formula & symmetry & functional & result \\
\hline
Y2Ni3Ga6 & P-62m & r2SCAN meta-GGA & average volume of yttrium atoms by Bader partitioning 15.6 Å3; average volume of nickel atoms by Bader partitioning 17.1 Å3; average volume of gallium atoms by Bader partitioning 17.4 Å3 \\
monoclinic Cu₂Cd₃Cl₈ & C2/m & r²SCAN+rVV10 & average volume of copper atoms by Bader partitioning 14.1 Å3; average volume of cadmium atoms by Bader partitioning 15.7 Å3; average volume of chlorine atoms by Bader partitioning 27.3 Å3 \\
orthorhombic Ca₆IrAg₅ & Cmmm & r2SCAN meta-GGA & average volume of calcium atoms by Bader partitioning 14.5 Å3; average volume of iridium atoms by Bader partitioning 36.6 Å3; average volume of silver atoms by Bader partitioning 32.7 Å3 \\
Cs7Fe4S8 & Cc & r²SCAN+rVV10 & average volume of cesium atoms by Bader partitioning 37.9 Å3; average volume of iron atoms by Bader partitioning 11.5 Å3; average volume of sulfur atoms by Bader partitioning 34.7 Å3 \\